Calculated properties

| Formula | Space group | Functional | Result |
|---|---|---|---|
| LiBPO4F | P2_1 | r2SCAN | cell volume per atom 10.9 Å³ per atom |
| Cs2Zr(PO4)2 | P-3m1 | r2SCAN | heat of formation -2.82 eV/atom |
| BaB2Se6 | Cmce | DD-RSH-CAM with spin-orbit coupling | calculated DD-RSH-CAM Eg(min. direct) − Eg(fundamental) 0.00 eV |
| WCl3 | P63/mcm | r2SCAN+U+rVV10 | cell volume per atom 25.2 Å³ per atom |